Simulation summary

optB88-vdW//r²SCAN+rVV10 run on Ru(0001) (clean surface), reaction HfCl4 → HfCl3* + Cl* at a full inhibitor layer of CF3C2H4SH (bound by CF3C2H4SH → C3H4SF3* + ½ H2; 5.7 per nm²), less one molecule per cell,, 1.57 nm² cell (remark: not checked against measurements; the inhibitors move aside, over an unknown barrier; the reference layer relaxed to a lower form; the top may be a constrained point on the way into the layer) finished: transition-state energy (relative to the separated reactants) = 0.61 eV, shift of the transition-state energy by the inhibitor (inhibited less uninhibited surface, each at its best site) = 2.85 eV
r²SCAN+rVV10 run on bare W(110), reaction Hf(NMe2)4 → C8H23HfN4* + H* (by C-H scission; Hf(NMe2)4 = tetrakis(dimethylamido)hafnium) at a full inhibitor layer of acetone (bound by acetone → C3H5O* + ½ H2; 4.7 per nm²), less one molecule per cell,, 1.48 nm² cell (remark: not checked against measurements) finished: transition-state energy (relative to the separated reactants) = -0.16 eV, activation barrier (from the adsorbed state) = 0.79 eV, shift of the transition-state energy by the inhibitor (inhibited less uninhibited surface, each at its best site) = 3.46 eV, reaction energy (from the separated reactants to the adsorbed products) = -0.79 eV
optB88-vdW//r²SCAN+rVV10 run on hydroxylated monoclinic HfO2(-111) slab with a terminal OH density of 2.3 nm⁻² and a bridging OH density of 2.3 nm⁻², reaction Ru(tmm)(CO)3 → Ru(tmm)(CO)2* + CO (Ru(tmm)(CO)3 = tricarbonyl(trimethylenemethane)ruthenium) at a full inhibitor layer of (dimethylamino)trimethylsilane (bound by SiMe3(NMe2) + H* → SiC3H9* + C2H7N; 3.1 per nm²), 1.31 nm² cell (remark: not checked against measurements; from a constrained structure, not a true saddle) finished: transition-state energy (relative to the separated reactants) = 4.32 eV, activation barrier (from the adsorbed state) = 4.87 eV, shift of the transition-state energy by the inhibitor (inhibited less uninhibited surface, each at its best site) = 3.82 eV
rev-vdW-DF2//r²SCAN+rVV10 run on bare (100) face of TiN, reaction Ru(EtCp)2 → C14H17Ru* + H* (by C-H scission, on the surface's metal atoms; Ru(EtCp)2 = bis(ethylcyclopentadienyl)ruthenium) at a full inhibitor layer of (dimethylamino)dimethyl(octyl)silane (bound by SiMe2(nOct)(NMe2) → SiC12H28N* + ½ H2; 1.1 per nm²), 1.78 nm² cell (remark: not checked against measurements) finished: transition-state energy (relative to the separated reactants) = 1.32 eV, shift of the transition-state energy by the inhibitor (inhibited less uninhibited surface, each at its best site) = 0.83 eV, reaction energy (from the separated reactants to the adsorbed products) = 1.16 eV
optB88-vdW//r²SCAN+rVV10 run on bare Cu(111), reaction Ru(EtCp)2 → Ru(EtCp)* + EtCp* (Ru(EtCp)2 = bis(ethylcyclopentadienyl)ruthenium) at a full inhibitor layer of 1-hexene (bound by BuCHCH2 → C6H11* + ½ H2; 2.7 per nm²), less one molecule per cell,, 1.48 nm² cell (remark: not checked against measurements; from a constrained structure, not a true saddle; the inhibitors move aside, over an unknown barrier) finished: transition-state energy (relative to the separated reactants) = 0.66 eV, activation barrier (from the adsorbed state) = 2.08 eV
rev-vdW-DF2//r²SCAN+rVV10 run on amorphous SiO2 film surface with an areal OH density of 4.1/nm², reaction Ru(tmm)(CO)3 → Ru(tmm)(CO)2* + CO (Ru(tmm)(CO)3 = tricarbonyl(trimethylenemethane)ruthenium) at a full inhibitor layer of octylphosphonic acid (bound by OctPO3H2 + OH* → PC8H18O3* + H2O; 4.1 per nm²), 1.45 nm² cell (remark: not checked against measurements; from a constrained structure, not a true saddle; one patch of a glass that a learned potential made; the slab has a lower form) finished: transition-state energy (relative to the separated reactants) = 6.11 eV, activation barrier (from the adsorbed state) = 6.61 eV, shift of the transition-state energy by the inhibitor (inhibited less uninhibited surface, each at its best site) = 5.03 eV